Computed values

Formula & Space group & Case & Functional & Remark & Ionization potential [eV] \\
\hline
tetragonal BeZnSi$_{2}$N$_{4}$ (110) & I$\bar{4}$ & terminated by N over BeSi, from the bulk band edges & r2SCAN meta-GGA & - & 7.09 \\
tetragonal AgSrSeF (001) & P4/nmm & terminated by half a layer of Ag over Se, from the bulk band edges & r2SCAN meta-GGA & - & 5.43 \\
TaBO4 & I41/amd & (112) surface, ending in O over O and TaB, from the bulk band edges & r2SCAN meta-GGA & - & 8.19 \\
SrZnPdF6 & P312 & (11-20) surface, ending in F over F and F, from the bulk band edges & r2SCAN meta-GGA & - & 7.39 \\
Ge2TeSe & Pmc21 & (100) surface, ending in GeTe over GeSe, from the bulk band edges & HSE06 hybrid DFT & - & 4.64 \\
maricite-type VMgAgO$_{4}$ (110) & - & terminated by O over O, from the bulk band edges & r2SCAN meta-GGA & - & 7.04 \\
ErO₂H₂Cl (100) & P2₁/m & O termination above H, from the bulk band edges & r2SCAN+rVV10 & 4f levels left out & 7.41 \\
Ca2RhNbO6 & P21/c & (010) surface, ending in 2 O over Ca, from the bulk band edges & HSE06 hybrid DFT & - & 6.26 \\